First-principles data

Q: What does PBEsol give for a single V atom adsorbed on bare Si(100) in the p(2×2) asymmetric-dimer reconstruction (remark: the same calculation in r2SCAN+rVV10 missed its lab check on barriers; the adatom is metastable, as it's lower once it enters or rearranges the surface; it lies within the top layers, so is no ordinary adatom; assumes that the spin changes freely along the path; functionals disagree on its spin)?
A: The Ed (hopping, easiest direction) is 1.753 eV.

Task: estimate the r2SCAN ΔSCF result for La on Zr's site next to Ti on Hf's site in HfZrO4 (Pc) (polar orthorhombic phase, Hf and Zr in alternate (001) planes, charge -1, atom: Ti with 7 O at 1.85 to 2.42 Å, part of the defect) (remark: such values missed their lab check, which had only other elements).
Answer: Ti 2p core-level shift with respect to Ti_Hf in the 0 charge state -0.33 eV, initial-state contribution to the Ti 2p core-level shift relative to substitutional Ti on the Hf site in charge state 0 -0.41 eV and final-state relaxation contribution to the Ti 2p BE shift (reference: Ti on the Hf sublattice at charge 0) 0.08 eV

Task: estimate the ωB97M-V//ωB97X-D3(BJ) result for the gas-phase dissociative electron attachment e⁻ + Zr(OMe)4(SMe2) → Zr(OMe)3(SMe2)⁻ (as loosely held pieces) + OCH3 (remark: not checked against measurements).
Answer: thermodynamic threshold energy at 0 K 4.64 eV

Q: What does r2SCAN give for a Zn atom (bonded to 4 O; 2.88 Å from the defect) at an O vacancy holding one H (charge +1; as H on metal; the missing O was bonded to 1 Ga and 2 Zn; nearest metals Ga at 1.7 Å, Zn at 2.0 Å, Zn at 2.2 Å, Zn at 2.9 Å and Zn at 3.8 Å) in gallium zinc oxide (amorphous, 1 Ga per 1 Zn) (remark: not checked against measurements; a learned potential made the glass; without the cell's charged background, about 0.2 eV higher per unit of positive charge; with the core hole its sign may differ)?
A: The initial-state contribution to the Zn 1s binding energy shift from the average over Zn atoms in the defect-free film is 0.30 eV and the initial-state chemical shift of the Zn 1s XPS binding energy from the same atom's defect-free value is 0.19 eV.

Task: estimate the r2SCAN on r2SCAN+rVV10 geometries result for a free-standing (110) film of 6 cation layers cut from rutile (P42/mnm) TiO2 (2×1 cell, bare, doped with 1 Ba for Ti and 1 O vacancy per 38 Å² cell, dopants in the middle layers) (remark: not checked against measurements).
Answer: solution energy (taking up rock-salt BaO and giving off rutile TiO2) 0.996 eV per Ba and doping-induced change in vacuum-level offset (absolute value) 0.66 eV

Task: estimate the r2SCAN on r2SCAN+rVV10 geometries result for a C atom (bonded to 3 H and C; one of 2 alike) of intact adsorbed AlMe2(OiPr) on clean m-ZrO₂(1̄11) (at a coverage of 0.75/nm²).
Answer: ground-state Bader charge of C -0.01 e, net Bader charge of the core-ionized carbon atom, core-hole charge included -1.12 e, ΔN_Bader of the adsorbate (core-hole state minus ground state, overestimates charge transfer) 0.11 and full span of initial-state C 1s XPS shifts within the set of like atoms (highest − lowest) 0.17 eV

Task: estimate the r2SCAN-D4/SMD//B3LYP-D4 result for the cleavage of the Ge–Ge bond in the Ge cluster model GeH₂(GeH₃)-GeH₃ by aqueous HF₂⁻ (cluster-continuum, 1 added explicit waters, etchant at 1 M, direct pathway without adduct intermediate) (remark: this method missed its lab check; the change with temperature is unreliable; a lower path may exist; with so few waters the barrier may be far off; ωB97M-V's barriers for Ge and SiGe are far above those from measured etch rates).
Answer: log10 of the per-bond transition state theory rate in s⁻¹ at 80 °C in 1 M etchant -9.6

Q: What does LAK on r2SCAN geometries give for Ga-doped diamond (Fd-3m) with [Ga] = 2.8×10²¹ cm⁻³ (1.56 at.% on C sites) (without spin-orbit coupling, periodic arrangement of neutral dopant atoms, undoped bulk r2SCAN cell dimensions) (remark: not checked against measurements; its carriers are neither clearly free nor bound; the valence band edge is ill-defined)?
A: The minority-spin VB edge shift (doped − undoped), lowest split level is -0.992 eV, the VBM spectral weight in the lowest of its split levels (minority spin) is 35 %, the shift of the second-lowest minority-spin VBM-derived level upon doping is 0.740 eV and the minority-spin spectral weight of the second-lowest level of the split valence band edge is 61 %.

Q: What does DD-PBE0 on HSE06 geometries give for the C_N–C_N complex in hexagonal BN (spin-1/2 center in the -1 charge state, approximate point group C2v, lattice fixed to experiment)?
A: The total net spin on boron atoms is 0.17 electrons, the total net spin on carbon atoms is 0.67 electrons and the total net spin on nitrogen atoms is 0.16 electrons.

Q: What does rev-vdW-DF2 give for the reaction Ni(EtCp)2(g) + Al(CH3)3(g) + 1/2 H2(g) → NiAl(s) + 2 cyclo[C(CHCH3)CHCHCHCH](g) + 3 CH4(g) (remark: this method missed its lab check, putting depositions too far uphill)?
A: The electronic energy of reaction is -1.89 eV, the ΔG at 200 °C with each gas at 1 bar is -3.33 eV, the ΔG at 300 °C with each gas at 1 bar is -3.62 eV and the ΔG at 400 °C with each gas at 1 bar is -3.90 eV.

Q: What does r2SCAN on HSE06 geometries give for the point defect Ruᵢ in sapphire (Al₂O₃) (charge +3, spin 1/2, about C1 symmetry, nucleus: Al with 6 O at 1.85 to 1.92 Å and 1 Ru at 2.26 Å, part of the defect, 2.26 Å from the atom with the most spin) (remark: the isotropic part lacks core polarization)?
A: The ²⁷Al Fermi contact coupling A_iso is -9.35 MHz and the ²⁷Al anisotropic hyperfine constant b (A∥ = a + 2b) is 0.75 MHz.

Q: What does TASK give for V_O near the orthorhombic HfO₂(100)/amorphous SiO₂ interface (depth 0.3 Å into o-HfO₂ measured from interface 2, 2 Hf + 1 Si coordination) (remark: one site in one model; the same calculation in HSE06 missed its lab check)?
A: The disproportionation energy U_eff for 2 D^q → D^(q+1) + D^(q−1), q = -1 is 0.16 eV.

Task: estimate the HSE06 on r2SCAN+rVV10 geometries result for polar orthorhombic (Pca21) ZrO2 with uncompensated vacancies on 3.12% of the O sites ((001) film at -2% biaxial strain, Zr32O62 cell, lowest unconstrained path found for polarization reversal in 32 formula units) (remark: not checked against measurements; the path passes a structure below both polar states; a path that begins at a vacancy wasn't tried).
Answer: ferroelectric switching barrier 33.3 meV per formula unit

Q: What does r2SCAN give for a near-interface Si dangling bond backed by three Si, HfSiO₄ on Si(001) (0.5 Å into the Si from interface 2, the lower (001) face of Si against HfSiO4, total charge 0, reaction: Si-Cl + H2O → Si-OH + HCl) (remark: one path at one site in one model; the climb out of an intermediate well exceeds this barrier; more than one step, with one saddle converged; not checked against measurements)?
A: The ETS − EFS is 0.09 eV.

Task: estimate the r2SCAN+rVV10 result for the reaction O-H* + SiBr4 → O-SiBr3* + HBr (first ligand exchange) on (1̄11) surface of monoclinic HfO₂, hydroxylated with 2.3 terminal and 2.3 bridging OH per nm² (slab area 1.31 nm² per cell) (remark: other bonds change too).
Answer: post-reaction HOMO level of the slab relative to E_vac (any gaseous by-product removed) -6.78 eV, position of the reacted slab's lowest empty electronic state relative to E_vac after release of any product gas -2.17 eV and reaction-induced change in the cell's outward surface dipole, with any gaseous byproduct removed, relative to the surface before the step 0.15 e Å

Task: estimate the LAK with a full core hole on r2SCAN geometries result for an O atom (neighbours Ga at 1.83 Å (which has 4 O), Ga at 1.90 Å (5 O), Zn at 1.92 Å (4 O)) in amorphous InGaZnO_x (In/Ga/Zn molar ratio 1/2/1) (quenched structure 5, no defects, broadening of 1 eV, energy axis shifted so the ZnO peak matches experiment) (remark: not checked against measurements; a learned potential made the glass).
Answer: O K-edge σ_abs at peak 1 of 3 0.89 Mb, O K-edge absorption cross section at the 2nd of 3 peaks 1.05 Mb and O K-edge XANES peak cross-section (peak 3 of 3) 0.42 Mb

Q: What does PBEsol give for a random distribution of silicon vacancies in V₃Si (Pm3̄n) (6.2 per 100 lattice sites, i.e. 25% of the Si sublattice, ferromagnetic initialization) (remark: many defects may have changed form on relaxing)?
A: The DOS at EF is 1.2 states/(eV atom).

Q: What does PBEsol on r2SCAN geometries give for Re migration by the vacancy mechanism in RuSi (Pm-3m) (on Ru's site, paired with a vacancy of Ru, rich limits set by the pure elements or spontaneous vacancies, ignoring other compounds) (remark: the same calculation in r2SCAN missed its lab check; diffusion in real samples may be far faster)?
A: The Q with thermal equilibrium vacancies (Ru-rich limit) is 5.99 eV and the Q with thermal equilibrium vacancies (Si-rich limit) is 5.07 eV.

Q: What does RPBE on r2SCAN geometries give for antimony diffusing by the vacancy mechanism in Ti₂CN (I4₁/amd) (atomically ordered alloy, impurity substituting for titanium and paired with a vacant titanium site) (remark: not checked against measurements)?
A: The vacancy–solute binding energy, positive for attraction is 0.42 eV.

Q: What does optB88-vdW//rev-vdW-DF2 give for the reaction Co(tmeda)Cl₂* + Al* → Co(tmeda)Cl* + AlCl* on Co(0001) (tmeda: tetramethylethylenediamine) (remark: this method puts whole depositions too far uphill; a bond is so stretched that an adsorbate may be little more than its pieces; a pose with a barely broken bond is lower)?
A: The reaction energy at infinite separation of the adsorbed species is -0.53 eV.

Task: estimate the HSE06//r2SCAN+rVV10 result for the reaction H(surface) + HCl(g) → Cl(surface) + H2(g) on (2×1) Ge(100) with H on every dimer atom, one each, after 6.3 nm⁻² of the H is displaced by Cl (1.28 nm^2 surface supercell) (remark: r2SCAN+rVV10 missed its lab check on metals).
Answer: coverage-averaged reaction energy, 0 → this coverage -0.42 eV and mean energy change of the reaction on going from 4.7 nm⁻² to this coverage -0.33 eV

Q: What does LAK on r2SCAN geometries give for a Ga atom (bonded to 4 O; 3.31 Å from the defect) at an O vacancy holding one H (charge -1; as H on metal; the missing O was bonded to 2 In and 2 Zn; nearest metals Zn at 1.7 Å, Zn at 1.9 Å, In at 2.4 Å, Zn at 2.5 Å and Ga at 3.2 Å) in amorphous InGaZnO_x (In/Ga/Zn molar ratio 3/1/1) (remark: such values missed their lab check; a learned potential made the glass; it may ionize in a larger cell; metals trap two of the electrons, and in HSE06 such forms are almost never as stable as charge +1; includes a lasting rearrangement of the glass)?
A: The ⁷¹Ga C_Q is 16.4 MHz.

Q: What does HSE06 give for the Va_Ga–In_Ga complex in hexagonal GaN (total magnetic moment 3 μB for q = 0 and 2 μB for q = -1) (remark: the spin is unsure; such values missed their lab check)?
A: The emission FWHM at 0 K for hole capture in charge state -1 is 0.34 eV.

Q: What does r2SCAN give for the point defect Nᵢ in bixbyite In₂O₃ (total magnetic moment 1 μB for q = +4 and 0 μB for q = +3, metastable configuration at q = +3) (remark: the same atoms are lower as another defect; one charge would lose its carrier to a band; the host also self-traps holes; such energies were too low in their lab check)?
A: The E_abs for hole photoemission to the valence band from q = +4 (vertical) is 1.14 eV.